Simulation summary

Compound  Case  Functional  Remark  Result
NH2- and NH-covered beta-phase Si3N4(0001) (6.0 and 6.0 per nm², respectively)  Cl atom (in Cl2H3N2Si; bonded to Si; one of 2 alike) of the adsorbed product of the step N-SiCl3* + N2H4 → N-SiCl2(NHNH2)* + HCl (earlier: SiCl4 binds at N-H and loses Cl as HCl), adsorption density 0.67 nm⁻²  r2SCAN on r2SCAN+rVV10 geometries  the product may have lower forms  net Bader charge of the chlorine atom in the ground state -0.78 e; Q_Bader of Cl (final state, incl. core-hole charge) 0.01 e; change in adsorbate Bader electron population from the ground state to the core-hole state (overestimates electron transfer) 0.13; spread of the Cl 2p3/2 initial-state shifts across like atoms (highest minus lowest) 0.15 eV
amorphous mixed oxide of indium, gallium and zinc in the atomic proportions 1:4:1  Ga atom (with a share of the trapped electrons; neighbours O at 1.93, 1.97, 2.05 and 2.09 Å; nearest metal Ga at 2.54 Å; 1.73 Å from the defect) at an O vacancy (charge 0; the missing O was bonded to 2 Ga; nearest metals Ga at 1.7 Å, Ga at 1.7 Å, Zn at 2.7 Å, Ga at 2.9 Å and Zn at 3.1 Å)  r2SCAN  a learned potential made the glass  Δns in the atomic sphere relative to the same atom without the defect 0.09
reaction Mo(C6H6)(CO)3* + O* → Mo(cyclo[CCHCHCHCHCH])(CO)3* + OH* on Mo(110) precovered with 9.1 O per nm²  supercell area of 1.75 nm²  optB88-vdW//rev-vdW-DF2  the same calculation in rev-vdW-DF2 missed its lab check on clean surfaces' barriers; the barrier may be far too high, as the path may not begin at the reactant's lowest pose  transition-state energy relative to the separately adsorbed reactants 2.93 eV
SiF3N(CH3)2 adsorbed on Si/Ti-terminated Ti5Si3(0001)  -  rev-vdW-DF2  this method missed its lab check; the program warned about an electronic state  adsorption energy E_ads (negative = bound) -2.10 eV; formation energy against CH4(g), NH3(g), SiH4(g), HF(g) and H2(g) -4.68 eV